DFT results

A surface O atom (bonded to H and Hf, and to Si of the adsorbate; 2.0 Å below the adsorbate-free surface's top heavy atom; one of 2 alike) beside intact adsorbed SiF4 on a-HfO2 functionalized with OH at 6.7 groups/nm² (coverage 0.84 per nm²) was studied in r²SCAN on r²SCAN+rVV10 geometries (remark: one small patch, and a learned potential made the glass), where its O Bader charge (ground state) equals -1.40 e, its net Bader charge of the core-ionized oxygen atom, core-hole charge included equals -0.87 e and its range (max − min) of O 1s shifts over like atoms in the initial-state approximation equals 0.10 eV. Within r²SCAN on r²SCAN+rVV10 geometries, an O atom (in a molecule with no bond to the surface; bonded to C; accepting an H bond from O) of intact adsorbed CF3COOH on a-Al2O3 functionalized with OH at 7.2 groups/nm² (coverage 0.90 per nm²) (remark: one small patch, and a learned potential made the glass; the surface is metastable, as it has a lower form; at best metastable, as a reacted form is lower) is found to have an O Bader charge (ground state) of -1.22 e, a net Bader charge of the core-ionized oxygen atom, core-hole charge included of -0.69 e and a core-hole-induced increase in the adsorbate's Bader electron count (overestimates CT) of 0.12. Within r2SCAN meta-GGA, Si-site B adjacent to Si-site P in α-quartz silicon dioxide [No. 154] (charge 0, atom: O with 1 P at 1.46 Å, 1.5 Å from the defect) is found to have a net Bader charge on O in the ground state of -1.47 e and a Bader charge difference Δq of O (defective minus pristine crystal) of 0.15 e.